An O atom (bonded to 1 In and 3 Zn; to 1 In, 1 Ga and 2 Zn without the defect; 2.66 Å from the defect) at interstitial H (charge -1; as H on metal; nearest metals Ga at 1.6 Å, Zn at 2.5 Å, Zn at 2.8 Å, Ga at 3.1 Å and Ga at 3.2 Å) in amorphous InGaZnO4 cooled from the melt at 270 K/ps was studied in r2SCAN (remark: not checked against measurements; a learned potential made the glass; usually not the lowest form at this charge; without the cell's charged background, about 0.2 eV higher per unit of positive charge; with the core hole its sign may differ), where its O 1s XPS binding energy shift (initial-state approximation) referenced to the mean of all O sites in the defect-free film equals -0.03 eV and its initial-state oxygen 1s core-electron binding energy minus that of the same atom without the defect equals -0.18 eV.
Within r2SCAN-D4//ωB97X-D3(BJ), the gas-phase ion-pair formation e⁻ + PH(NH2) → PH⁺ + NH2⁻ + e⁻ (remark: not checked against measurements; a structure keeps a stray imaginary mode) is found to have an Eth (thermochemical, 0 K) of 13.03 eV.
titanium disilicide in No. 63 (0.2 atomic percent excess titanium) was studied in RPBE + transition-state theory with r2SCAN vibrations (remark: the same calculation in r2SCAN missed its lab check on diffusion in compounds; leaves out a mechanism that could be faster; a lower path may exist), where its Ea of Si net-transport diffusivity (not tracer) at 300 °C, ∥ c equals 0.30 eV, its log₁₀(Dc / cm² s⁻¹) for net Si transport at 100 °C (non-tracer) equals -8.9, its log₁₀(Dc / cm² s⁻¹) for net Si transport at 300 °C (non-tracer) equals -7.3 and its log₁₀(Dc / cm² s⁻¹) for net Si transport at 400 °C (non-tracer) equals -6.9.
Ru(10-15): cyclo[C(CHCH)CHCHCHCHCH]* → cyclo[C(CHC)CHCHCHCHCH]* + H* was studied in optB88-vdW//rev-vdW-DF2 (remark: the same calculation in rev-vdW-DF2 missed its lab check), where its activation energy from the adsorbed reactant equals 0.46 eV.
Within transition-state theory on optB88-vdW//r2SCAN+rVV10, tricarbonyl(2,3-dimethylbutadiene)ruthenium adsorbed on a full inhibitor layer of 3-hexyne (bound by hexyne → C6H9* + ½ H2; 2.7 per nm²), less one molecule per cell, on clean (111) facet of Cu (cell footprint 1.48 nm²) (remark: not checked against measurements; with estimated vibrations) is found to have an Arrhenius Ea for molecular desorption at 250 °C of 0.91 eV, a log10 of the rate constant for non-dissociative desorption in s⁻¹ at 150 °C of 7.6, a log10 of the rate constant for non-dissociative desorption in s⁻¹ at 250 °C of 9.7 and a log10 of the rate constant for non-dissociative desorption in s⁻¹ at 350 °C of 11.1.
An N atom (in C8H24N4Ta; bonded to 2 C and Ta; one of 2 alike) of reacted Ta(NMe2)5 (split into C8H24N4Ta (on Mo) and C2H6N (on Mo)) on bare Mo(110) (coverage 0.89 per nm²) was studied in r2SCAN+rVV10 (remark: other products may be lower), where its N-C bond distance equals 1.45 Å, its N-Ta bond distance equals 2.08 Å and its height h above the top non-H atom of the adsorbate-free slab equals 4.5 Å.
Within r2SCAN+rVV10//rev-vdW-DF2, dissociation of adsorbed CF3C(O)CC(CF)O into CC(O)CC(CF3)O* and F* on Al-terminated θ-CuAl2(001) (remark: not checked against measurements; the surface itself rearranges) is found to have a ΔE_rxn (species adsorbed separately) of -1.74 eV.
Al_2 on clean Ge(100)-p(2×2) with buckled dimers (minimum-energy configuration found, non-reacted with the surface) was studied in HSE06+D3(BJ)//r2SCAN+rVV10 (remark: the same calculation in r2SCAN+rVV10 missed its lab check; may include a change of the surface itself), where its energy per atom to break the cluster up completely into isolated adatoms on the surface equals 0.69 eV, its dissociation energy for loss of one atom as an isolated adatom equals 1.37 eV and its mean adsorption energy per atom relative to free atoms (positive = exothermic) equals 3.54 eV.
Within HSE06-D3(BJ)//r2SCAN+rVV10, the reaction [C4H10O3P]* + Mo(cht)(CO)3 → [C4H10O3P]Mo(cht)(CO)2* + CO (Mo(cht)(CO)3 = tricarbonyl(cycloheptatriene)molybdenum) at a full inhibitor layer of butylphosphonic acid (bound by BuPO3H2 + OH* → PC4H10O3* + H2O; 3.4 per nm²), less one molecule per cell, on a-SiO2 with an OH site density of 4.1 sites/nm² (cell footprint 1.45 nm²) (remark: not checked against measurements; one patch of a glass that a learned potential made; the slab has a lower form) is found to have a reaction energy from the separated reactants to the adsorbed products of 0.28 eV.
Within r2SCAN+rVV10, amorphous Al2O3 bearing 7.2 OH per nm², with adsorbed SiH3(NiPr2) (non-dissociative adsorption, θ = 0.90 nm⁻²) (remark: one small patch, and a learned potential made the glass; the surface is metastable, as it has a lower form) is found to have an adsorption-induced deformation energy of the surface of 0.08 eV, a distortion energy of the adsorbate, E_dist,ads of 0.16 eV, an interaction energy (E_int) of the distorted fragments, adsorbate and surface of -1.19 eV and an Ec^nl contribution to E_ads of -0.49 eV.
A recoiling Si atom in Si in Fd-3m (bonded to 4 Si, 144-atom cell at 0 K, kicked along [-1 -0.52 -0.09], 43° from pointing at a bonded neighbour, on a line that passes 1.2 Å from the Si atom 3.7 Å ahead, one trajectory after a recoil of 35.7 eV) was studied in r2SCAN (remark: not checked against measurements), where its trajectory's peak potential energy above that of the defect-free crystal equals 25.71 eV.
A Si dangling bond (backed by three Si, a model of the Pb1 centre) near the interface of interface between SiO2 and Si(001) (0.6 Å into the Si from interface 2, total charge 0, reaction: Si• + H2 → Si-H + H) was studied in RPBE + transition-state theory with a kT/h prefactor (remark: one path at one site in one model; the same calculation in HSE06 missed its lab check), where its order of magnitude, log10(k/s⁻¹), of the forward rate with zero-point vibrational energy correction at 125 °C equals 0.3 and its order of magnitude, log10(k/s⁻¹), of the forward rate with zero-point vibrational energy correction at 400 °C equals 5.7.
polar orthorhombic (Pca21) HfO2 with Y on 6.25% of the cation sites and compensating vacancies on 1.56% of the O sites ((001) film at -3% biaxial strain, one quasi-random Hf30Y2O63 cell) was studied in PBEsol (remark: not checked against measurements), where its direction-averaged clamped-strain static permittivity equals 20.6, its out-of-plane static relative permittivity of the film, strain-clamped equals 22.5, its ε∞ (mean) equals 5.10, its static relative permittivity εr along the long axis a at constant strain equals 18.0, its low-frequency dielectric constant along [010], clamped cell equals 21.3 and its low-frequency dielectric constant along [001], the polar axis, at constant strain equals 22.5.
The removal of one surface atom as H2O(g) on hydroxylated anatase TiO2(001) (4.7 nm⁻² terminal OH) with 3.1 nm⁻² adsorbed HF (simulation cell with a 1.28 nm² cross-section parallel to the surface) was studied in rev-vdW-DF2//r2SCAN+rVV10 (remark: not checked against measurements; an upper bound), where its E_rem, lowest value among the sites found, any ligands sourced from the surface equals 0.78 eV.
Within transition-state theory on RPBE//r2SCAN+rVV10, the reaction SbH3(g) → SbH2* + H* (dissociative adsorption) at the two atoms of one dimer (bare Ge and bare Ge) on otherwise hydrogen-terminated Si(001) 2x1 surface (cell cross-section 2.36 nm² parallel to the surface) (remark: r2SCAN+rVV10 missed its lab check on barriers) is found to have a log rate (base 10, s⁻¹ per free site) with the gas at 1 Torr as the initial state, at 400 °C of -0.2, a log rate (base 10, s⁻¹ per free site) with the gas at 1 Torr as the initial state, at 600 °C of 0.4, a log rate (base 10, s⁻¹ per free site) with the gas at 1 Torr as the initial state, at 800 °C of 0.7 and a log rate (base 10, s⁻¹ per free site) with the gas at 1 Torr as the initial state, at 1000 °C of 1.0.
An added N atom (bonded to 1 Ti at 1.88 Å and 2 Hf at 2.10 to 2.12 Å; 2.1 Å into the amorphous HfO2 from the electrode's outer plane) at interstitial N (2.1 Å into the amorphous HfO2 from the electrode's outer plane) in a stack of amorphous HfO2 and amorphous SiO2 between TiN(001) electrodes with 1.7 more O per nm² was studied in r2SCAN ΔSCF (remark: atoms' shifts narrowly missed their lab check; one small model of the interface; includes a wider rearrangement of the stack), where its nitrogen 1s photoelectron binding energy Eb below the Fermi level, calibrated to one experimental reference line equals 395.96 eV and its N 1s XPS peak shift on the binding-energy scale, measured from the mean position inside the defect-free electrode equals -1.21 eV.
Within HSE06 on r2SCAN+rVV10 geometries, polar o-ZrO2 with 6.25% of the cations replaced by Nd and 1.56% of the O sites left vacant as compensation (σ = 0, Zr30Nd2O63 SQS (one configuration), lowest path found for P reversal of 32 f.u., no constraint on the path) (remark: not checked against measurements) is found to have a ferroelectric switching energy barrier of 26.7 meV per formula unit.
An inhibitor layer of acetic acid (bound by AcOH + OH* → C2H3O2* + H2O) on Cu2O(100) with 5.6 bridging OH per nm² (a model of copper's native oxide) (1.43 nm² cell) was studied in optB88-vdW//r2SCAN+rVV10 (remark: r2SCAN+rVV10 missed its lab check on layers' densities and losses), where its saturation coverage, until sites run out or further molecules gain over 0.7 eV less than the first equals 5.6 molecules per nm².
a free-standing (110) film of 5 cation layers cut from polar orthorhombic (Pca21) HfO2 (polar axis c, bare) was studied in r2SCAN on r2SCAN+rVV10 geometries (remark: not checked against measurements), where its surface energy per unit area (mean of both faces) equals 1.93 J/m^2, its relative energy with the bulk monoclinic (P21/c) phase set to zero equals 938.6 meV per cation, its bulk energy of the parent phase with respect to monoclinic P21/c bulk equals 61.7 meV per cation and its magnitude of the vacuum-level offset between the two faces equals 0.11 eV.
Within r2SCAN on HSE06 geometries, a vacancy of In next to a vacancy of O in bixbyite In2O3 in Ia-3 (charge 0, spin 1/2, on the In site with 6 O at a mean 2.19 Å, about C1 symmetry, nucleus: O with 3 In at 2.17 to 2.28 Å, with the most spin) (remark: this charge is never the stable one; in a test radical the isotropic part was over 25% off the all-electron value) is found to have a ¹⁷O hyperfine coupling (Axx + Ayy + Azz)/3 of -97.2 MHz and an A_dip(¹⁷O) (A∥ = A_iso + 2A_dip) of -119 MHz.
La on Ge's site in cristobalite-like GeSe2 in I-42d was studied in DD-RSH-CAM (remark: this method missed its lab check), where its max. stable charge state q equals 1 e and its lowest thermodynamically stable charge state equals -1 e.
Within RPBE//r2SCAN+rVV10, the reaction Mo(MeCp)(CO)2(NO) → Mo(MeCp)(CO)2* + NO* (Mo(MeCp)(CO)2(NO) = dicarbonyl(methylcyclopentadienyl)(nitrosyl)molybdenum) on clean TiN(100) (cell footprint 1.16 nm²) (remark: r2SCAN+rVV10 missed its lab check on barriers; a structure isn't fully relaxed) is found to have an activation barrier relative to the adsorbed state of 1.57 eV and a transition-state energy referenced to the reactants at infinite separation of 1.17 eV.
Within r2SCAN+rVV10, a shorted capacitor of polar (Pca21) Hf0.5Zr0.5O2 (001) between N-ended NbN(111) electrodes (8 cation planes thick, ordered alloy, rock-salt NbN strained to fit the film, abrupt single-domain model, polarization counted from cubic fluorite) (remark: not checked against measurements; an electrode reconstructed) is found to have an out-of-plane internal field E_int in the film (positive if parallel to the polarization) of 8.1 MV/cm.
the gas-phase reaction SiMe4 + HF → SiMe3F + CH4 was studied in ωB97M-V//PBE0-D3(BJ) (remark: not checked against measurements; the barrier from the reactants' complex may be much higher), where its ΔH‡ (298 K), one step, relative to separated reactants equals 141.2 kJ/mol, its ΔG‡ (298 K, 1 bar), one step, relative to separated reactants equals 180 kJ/mol, its ΔG‡ (500 K, 1 bar), one step, relative to separated reactants equals 208 kJ/mol and its ΔG‡ (700 K, 1 bar), one step, relative to separated reactants equals 236 kJ/mol.
Within LC-ωPBE-D3(BJ)/SMD//B3LYP-D4 with no outer waters, the aqueous conversion of [MoO3(C2H3O2)]⁻ (tetrahedral, singlet, ligand bound by 1 carboxyl O) to [MoO2(C2H3O2)(OH)2(H2O)]⁻ (octahedral, singlet, ligand bound by 1 carboxyl O) (balanced by liquid water; ligand, in any protonation state: acetate) (remark: not checked against measurements) is found to have a ΔG° at 25 °C of 23.6 kJ/mol.
Within PBEsol ΔSCF on r2SCAN+rVV10 geometries, hydroxylated monoclinic ZrO2(-111), with 4.5 bridging OH per nm² (remark: its lab check passed, but had no case like this) is found to have an EB(O 1s) (interior site ~5 Å deep, E_vac = 0, calibrated to one experimental line) of 534.83 eV.
the reaction SiClCH3* → CH3* + SiCl* on Si-terminated tetragonal MoSi2(112) was studied in harmonic transition-state theory on optB88-vdW//rev-vdW-DF2 (remark: the same calculation in rev-vdW-DF2 missed its lab check on barriers), where its log₁₀ of the forward rate constant kf (s⁻¹) at 200 °C equals -1.7, its log₁₀ of the forward rate constant kf (s⁻¹) at 300 °C equals 0.8 and its log₁₀ of the forward rate constant kf (s⁻¹) at 400 °C equals 2.6.
the reaction in which H2O2 oxidizes the Si-Si bond of the silicon model cluster SiH2(OH)-SiH2OH in water (reactants plus 3 explicit H2O, etchant conc. 1 M, multistep oxidative route) was studied in ωB97M-V/SMD//B3LYP-D4 (remark: this method missed its lab check), where its electronic part (gas phase) of the Gibbs activation barrier at 25 °C equals 9.5 kJ/mol, its ΔΔG‡_solv (continuum model, 25 °C) equals 29.8 kJ/mol, its zero-point correction to the Gibbs free energy barrier at 25 °C equals 1.6 kJ/mol, its ΔH‡_thermal (25 °C, excl. ZPE) equals 1.7 kJ/mol and its −TΔS contribution to ΔG‡ at 25 °C equals 45.9 kJ/mol.
Within r2SCAN + T-matrix and Boltzmann transport, Sb on Al's site in zinc-blende AlAs in F-43m (charge +2, no free-carrier scattering, 1e20 defects/cm³) (remark: this method missed its lab check on dopants that give free carriers) is found to have a κL (300 K, defect mass perturbation only) of 41.0 W/mK.
Within r2SCAN, the (Sr_Hf–H_i) defect complex in HZO in No. 7 (polar orthorhombic phase, Hf and Zr in alternate (001) planes, charge -3, C1 symmetry, local vibrational mode: the 2nd highest of 3) is found to have a KE(defect H)/KE(mode) of 0.96.
Within r2SCAN, Vac_Si^{×} in iridium monosilicide in No. 62 (μ_Si taken from the elemental phase) (remark: not checked against measurements) is found to have an E_form of 3.52 eV.
Within rev-vdW-DF2//r2SCAN+rVV10, a rearranged hexagonal La2O3(0001) surface, hydroxylated with OH groups, with 0.8 Br/nm² substituted one-for-one for OH (simulation cell with a 1.20 nm² cross-section parallel to the surface) is found to have a surface-modification-induced change in vacuum level relative to the electrostatic potential at the slab center of 0.38 eV.